Calculated properties

LAK on r2SCAN geometries predicts that a Zn atom (bonded to 5 O; 3.08 Å from the defect) at an O vacancy holding one H (charge -1; as H on metal; the missing O was bonded to 2 In and 1 Zn; nearest metals In at 1.7 Å, In at 2.1 Å, Zn at 2.1 Å, In at 3.4 Å and In at 3.5 Å) in amorphous In-Ga-Zn oxide (In:Ga:Zn = 4:2:3) (remark: such values missed their lab check; a learned potential made the glass; metals trap two of the electrons, and in HSE06 such forms are almost never as stable as charge +1) has a ⁶⁷Zn quadrupolar coupling constant C_Q of -12.6 MHz.
transition-state theory with Eckart tunneling on PBE0-D3(BJ)//ωB97X-D3(BJ) predicts that the gas-phase silylation reaction Hf(N(CH3)2)4 + SiH4 → Hf(N(CH3)2)3(SiH3) + HN(CH3)2 (remark: not checked against measurements) has a log10 k at 100 °C (high-pressure limit, k in cm³ molecule⁻¹ s⁻¹) of -25.6, a log10 k at 200 °C (high-pressure limit, k in cm³ molecule⁻¹ s⁻¹) of -22.9, a log10 k at 300 °C (high-pressure limit, k in cm³ molecule⁻¹ s⁻¹) of -21.1 and a log10 k at 400 °C (high-pressure limit, k in cm³ molecule⁻¹ s⁻¹) of -19.8.
DFT (r2SCAN) predicts that Zn at the Cu(111)/β-Si3N4(0001) coincidence interface (solute coverage 1 atom per 0.50 nm², 9:1 coincidence cell, 0° rotation, Si3N4 strained -0.3% and -0.3%) (remark: this method missed its lab check; an idealized interface, with no sites tried inside the Si3N4; the conductor would break within itself first; the fracture surfaces are metastable) has a change in Griffith work of interfacial separation per solute atom (Rice-Wang, negative if embrittling), solute on the copper fracture surface of -0.21 eV and an areal change in interface separation energy caused by the solute, solute left on the Cu surface of -0.07 J m⁻².
r2SCAN ΔSCF gives a Ga atom (neighbours O at 1.80, 1.84, 1.99 and 2.05 Å; H at 1.68 Å; nearest metal Ga at 2.79 Å; 1.68 Å from the defect) at an O vacancy holding one H (charge -1; as H on metal; the missing O was bonded to 4 Ga; nearest metals Ga at 1.7 Å, Ga at 2.0 Å, Ga at 2.2 Å, Ga at 2.2 Å and Ga at 3.3 Å) in amorphous In-Ga oxide (In:Ga = 1:2) (remark: not checked against measurements; a learned potential made the glass; it may ionize in a larger cell; metals trap two of the electrons, and in HSE06 such forms are almost never as stable as charge +1; without the cell's charged background, about 0.2 eV higher per unit of positive charge) a ΔEB(Ga 2p) with respect to the pristine-film Ga average of 0.12 eV.
scalar-relativistic PBE0 predicts that a two-atom system of uncharged C and Kr in free space (spin treatment: unrestricted, state: lowest found) (remark: unlike r2SCAN's) has a net number of unpaired electrons at 0.5 Å of 0.00.
a collision-limit estimate on r2SCAN-D4//PBE0-D3(BJ) predicts that the gas-phase reaction AlHI2 → AlHI + I (remark: not checked against measurements) has a log10 of the upper-bound first-order rate constant (s⁻¹) in the high-pressure limit at 200 °C of -19.4, a log10 of the upper-bound first-order rate constant (s⁻¹) in the high-pressure limit at 300 °C of -13.1 and a log10 of the upper-bound first-order rate constant (s⁻¹) in the high-pressure limit at 400 °C of -8.7.
DFT (r2SCAN) gives Ni_Si at the Si core of the basal-plane 30° Shockley partial dislocation in hexagonal carborundum in P6_3mc (4H polytype, Burgers vector 1/3⟨1-100⟩, line along ⟨11-20⟩, glide plane (0001), core structure: glide set, with its core atoms paired along the line, one defect per 12.3 Å of line) (remark: this method missed its lab check in Si) a defect–dislocation interaction energy at EF = Eg/2 above the VBM, attraction counted as positive, charge 0 at the core and -1 in bulk of 1.66 eV, a segregation energy to the dislocation for charge state 0, sign chosen so that positive means attraction of 2.20 eV and a segregation energy to the dislocation for charge state -1, sign chosen so that positive means attraction of 1.54 eV.
r2SCAN+rVV10 predicts that the band of the rock of CH3 bonded to Si (the 2nd highest in wavenumber of 3 such; 2 modes per cell) at the reacting site after the step O-H* + SiMe3(NMe2) → O-SiMe3* + HNMe2 on hydroxylated α-Al2O3(0001), with 15.3 bridging OH per nm² (1.4 nm² cell) (remark: the product may have lower forms) has a proportion of the band due to the named motion of 61 %.
DFT (r2SCAN) gives a nearest-neighbor La_Hf–Va_O pair in monoclinic hafnium(IV) oxide in P2_1/c (O site with 3 Hf ligands, mean bond length 2.08 Å, net spin moment 0 μB when the charge is +1 and 1 μB when it is 0) (remark: the host also self-traps holes; such values missed their lab check) a full width at half maximum of the emission band at 0 K for hole capture at charge 0 of 0.50 eV.
ωB97M-V//ωB97X-D3(BJ) predicts that the gas-phase dissociation HfMeF2⁺ → HfF2 + CH3⁺ (remark: not checked against measurements; the spin-orbit correction may lower a closed shell slightly too much) has a ΔE of dissociation at 0 K of 5.42 eV.
hybrid DFT (HSE06) predicts that Va_Ga in beta-gallium sesquioxide in C2/m (on Ga bonded to 4 O at 1.84 Å on average, magnetization 2 μB per cell at charge -1 and 1 μB per cell at charge -2, not the lowest-energy form at charge -2) (remark: one charge is never the lowest (negative U); such values missed their lab check) has a relaxation energy in charge state -1, from the equilibrium geometry of charge state -2 of 1.24 eV, an electron–phonon coupling strength (Huang–Rhys factor) in charge state -1, from the geometry of charge state -2 of 30, an effective phonon energy ħΩ in charge state -1, along the -1/-2 configuration coordinate of 35 meV, a relaxation energy in charge state -2, from the equilibrium geometry of charge state -1 of 1.25 eV, an electron–phonon coupling strength (Huang–Rhys factor) in charge state -2, from the geometry of charge state -1 of 28 and an effective phonon energy ħΩ in charge state -2, along the -1/-2 configuration coordinate of 39 meV.
r2SCAN+rVV10//rev-vdW-DF2 predicts that HCO* dissociation to CO* + H* at the (111) surface of rhodium (remark: not checked against measurements; the slab's lower magnetic state isn't used) has a reaction energy for separately adsorbed reactants and products of -1.15 eV.
HSE06-D3(BJ)//r2SCAN+rVV10 predicts that the ligand transfer F* + AlCl(CH3)2 → CH3* + AlFCl(CH3), which hands CH3 to a top Sc atom (originally bonded to 5 F) on ScF3(100) at its fivefold site (1.62 nm² slab cell) (remark: r2SCAN+rVV10 missed its lab check on barriers; a higher saddle may lie on the way; a lower path may exist; the barrier may be largely the molecule's release from another site) has a barrier height measured from the adsorbed state of 0.81 eV, a transition-state energy relative to the separated reactants of -1.43 eV and an Ea,rev (from the adsorbed products) of 0.19 eV.
r2SCAN+rVV10 gives the reaction Ru(dmbd)(CO)3 → Ru(dmbd)(CO)2* + CO* (Ru(dmbd)(CO)3 = tricarbonyl(2,3-dimethylbutadiene)ruthenium) at a full inhibitor layer of pyridine (bound by pyridine → pyridine*; 2.5 per nm²), less one molecule per cell, on bare Ru(0001) (1.57 nm² cell) (remark: not checked against measurements) a reaction energy before product desorption, relative to the separated reactants of -4.35 eV.
HSE06 on r2SCAN geometries gives a Ga atom (neighbours O at 1.80, 1.82 and 1.83 Å; H at 1.74 Å; nearest metal Ga at 3.05 Å; 1.74 Å from the defect) at an O vacancy holding one H (charge 0; as H on metal; the missing O was bonded to 3 Ga; nearest metals Ga at 1.9 Å, Ga at 1.9 Å, Ga at 2.0 Å, Ga at 3.3 Å and Ga at 3.3 Å) in a-InGaZnO (In:Ga:Zn = 1:3:2) (remark: a learned potential made the glass; it may ionize in a larger cell; this form is never the stable one in HSE06) an integrated s spin density within the atom's PAW sphere of 0.009 electrons, an α minus β p-electron population in the atom's PAW sphere of 0.013 electrons and an on-site d spin population (PAW sphere) of 0.005 electrons.
optB88-vdW//rev-vdW-DF2 predicts that the reaction CoO(tmeda)* → Co(tmeda)* + O* on Co(0001) (tmeda: tetramethylethylenediamine) (remark: the same calculation in rev-vdW-DF2 missed its lab check) has an energy barrier for the surface reaction from the adsorbed initial state of 0.08 eV.
r2SCAN+rVV10 predicts that pseudomorphic rhodium on palladium (100) has an ε = (a∥ − a0)/a0, with a0 from the film's own fcc (100) of 2.7 %.
r2SCAN-D4//ωB97M-V gives the gas-phase reaction TiEt4 + HF → TiEt3F + C2H6 (remark: not checked against measurements; the reactants first form a complex; the barrier from the reactants' complex may be much higher) a ΔH‡ (298 K), one step, relative to separated reactants of -21.3 kJ mol⁻¹.
LAK ΔSCF on r2SCAN geometries gives an In atom (with a share of the trapped electrons; neighbours O at 2.08, 2.15, 2.26 and 2.31 Å; nearest metal In at 2.87 Å; 2.76 Å from the defect) at interstitial H (charge -1; as a hydroxyl; nearest metals Zn at 2.5 Å, Zn at 2.6 Å, Zn at 2.7 Å, In at 2.8 Å and Zn at 3.0 Å) in amorphous In-Zn oxide (In:Zn = 1:1) (remark: not checked against measurements; a learned potential made the glass; it may ionize in a larger cell; metals trap two of the electrons, and in HSE06 such forms are almost never as stable as charge +1; includes a lasting rearrangement of the glass; without the cell's charged background, about 0.2 eV higher per unit of positive charge) a ΔEB(In 3d) with respect to the pristine-film In average of -0.90 eV.
HSE06 on r2SCAN geometries predicts that an In atom (bonded to 5 O; 2.60 Å from the defect) at interstitial H (charge +1; as a hydroxyl; nearest metals In at 2.6 Å, In at 2.6 Å, In at 2.7 Å, Ga at 2.8 Å and Ga at 2.8 Å) in a-InGaZnO4 (low density, 5.53 g/cc) (remark: such values missed their lab check, which had only other elements; a learned potential made the glass; includes a lasting rearrangement of the glass) has a ¹¹⁵In quadrupolar coupling constant C_Q of 264 MHz.
r2SCAN on r2SCAN+rVV10 geometries predicts that a surface Cu atom (bonded to 9 Cu, and to Cl and Mo of the adsorbate; 0.1 Å above the adsorbate-free surface's top heavy atom) beside the adsorbed product of the step MoOCl4 → MoOCl3* + Cl* on Cu(111) (clean surface) (adsorbed at an areal density of 1.14/nm²) (remark: may be in another magnetic state; the product may have lower forms) has a Bader atomic charge q(Cu) in the electronic ground state of 0.10 e and a Bader charge on Cu in the core-hole state, including the charge of the hole of 0.59 e.
DFT (r2SCAN) gives an O atom (bonded to 3 In and 1 Ga; 3.20 Å from the defect) at an O vacancy (charge +2; the missing O was bonded to 3 In and 1 Ga; nearest metals In at 2.4 Å, In at 2.4 Å, In at 2.7 Å, Ga at 3.0 Å and Ga at 3.5 Å) in indium gallium oxide (amorphous, 3 In per 1 Ga) (remark: not checked against measurements; a learned potential made the glass; includes a lasting rearrangement of the glass; without the cell's charged background, about 0.2 eV higher per unit of positive charge; with the core hole its sign may differ) an O 1s binding energy shift without final-state effects, relative to the O average in the defect-free film of 0.11 eV and an initial-state O 1s core-level binding energy shift relative to the same atom in the defect-free structure of -0.20 eV.
r2SCAN+rVV10 gives the reaction SiHCl3(g) → SiHCl2* + Cl* (dissociative adsorption) at the two atoms of one dimer (bare Ge and bare Ge) on otherwise H-terminated Si(001)-(2×1) (in-plane supercell area 2.36 nm²) a transition-state interatomic distance of the Si–Ge bond made in the reaction of 2.85 angstrom, a transition-state interatomic distance of the Cl–Ge bond made in the reaction of 2.52 angstrom, a TS bond length of the Si–Cl bond that is cleaved of 2.18 angstrom and a lower bound on ν_imag at the transition state of 66 cm-1.
PBE0-D3(BJ)//ωB97X-D3(BJ) predicts that the gas-phase electron-impact dissociative ionization SiFBrI + e⁻ → Br⁺ + SiFI + 2e⁻ (remark: not checked against measurements) has a thermodynamic threshold (T = 0 K) of 14.09 eV.
r2SCAN-D4//ωB97X-D3(BJ) predicts that the gas-phase dissociative electron attachment e⁻ + ZnCl(OiPr) → Zn(OiPr)⁻ + Cl (remark: not checked against measurements) has a thermodynamic threshold (T = 0 K) of 2.82 eV.
a collision-limit estimate on CCSD(T)//PBE0-D3(BJ) gives the gas-phase reaction TaF2(OH)3 → TaF2(OH)2 + OH (remark: not checked against measurements) a log10 of the upper-bound first-order rate constant (s⁻¹) in the high-pressure limit at 200 °C of -35.0, a log10 of the upper-bound first-order rate constant (s⁻¹) in the high-pressure limit at 300 °C of -25.7 and a log10 of the upper-bound first-order rate constant (s⁻¹) in the high-pressure limit at 400 °C of -19.1.
transition-state theory on PBEsol with r2SCAN+rVV10's prefactor gives a single Ru adatom on Mo(110) with Pd in a quarter of its top layer (remark: not checked against measurements; the added element's arrangement is assumed) an adatom hop rate per path along the easy diffusion direction at 25 °C of 1.9e-09 s⁻¹, an adatom hop rate per path along the easy diffusion direction at 100 °C of 3.2e-05 s⁻¹, an adatom hop rate per path along the easy diffusion direction at 250 °C of 2.1 s⁻¹ and an adatom hop rate per path along the easy diffusion direction at 400 °C of 960 s⁻¹.
CCSD(T)//ωB97X-D3(BJ) gives the gas-phase dissociation GeMe2F2 → GeMeF2 + CH3 (remark: not checked against measurements) a BDE(0 K) of 3.58 eV.
HSE06//r2SCAN+rVV10 predicts that surface-hydroxylated bixbyite In2O3(111) (3.4 × 10¹⁴ bridging OH/cm²) after HF uptake of 3.4 × 10¹⁴ cm⁻² (1.78 nm² slab cell) (remark: a rebuilt layer, which a real surface needn't reach) has a ΔV_vac relative to the unmodified surface, referenced to the bulk-like potential in the slab interior of 1.65 eV.
PBE0-D3(BJ) on r2SCAN+rVV10 geometries predicts that the reaction Si-CH3 + HF → Si-F + CH4 of one molecule with one Si-CH3 bond in hydrogenated a-SiC containing 42 atom % H (Si40C44H60 supercell) (one representative site: d(Si–C) = 1.88 Å, attacked Si neighbors 4 C, leaving C neighbors 3 H + 1 Si, ∠Si–C–X = 106°, 108°, 120° from this bond) (remark: the same calculation in r2SCAN+rVV10 missed its lab check on reaction energies; the glass is a bond-switching model) has a reaction energy (relative to the gas-phase molecule and pristine glass, by-product in the gas phase, negative if exothermic) of -1.51 eV.
HSE06-D3(BJ)//r2SCAN+rVV10 predicts that the reaction N-H* + MoCl5 → N-MoCl4* + HCl at a full inhibitor layer of CF3C2H4SH (bound by CF3C2H4SH + NH2* → C3H4SF3* + NH3; 3.4 per nm²) on a-Si3N4 slab terminated by NH2 (4.3 nm⁻²) and NH (4.3 nm⁻²) (in-plane cell area 1.16 nm²) (remark: not checked against measurements; its edge-sharing tetrahedra may be unusually reactive; one patch of a glass that a learned potential made; the separated products may be too high; the slab has a lower form) has a reaction energy from the separated reactants to the separated products of 0.04 eV.
HSE06-D3(BJ)//r2SCAN+rVV10 predicts that the reaction Si-H* + HfCp(NMe2)3 → Si-Hf(C5H5)(NMe2)2* + HNMe2 (HfCp(NMe2)3 = (cyclopentadienyl)tris(dimethylamido)hafnium) on H-passivated Si(100)-2×1 with each dimer atom bonded to one H (in-plane cell area 1.18 nm²) (remark: not checked against measurements) has a reaction energy before product desorption, relative to the separated reactants of -0.83 eV, a reaction energy from the separated reactants to the separated products of -0.47 eV and a desorption energy E_des of the gas-phase product of 0.36 eV.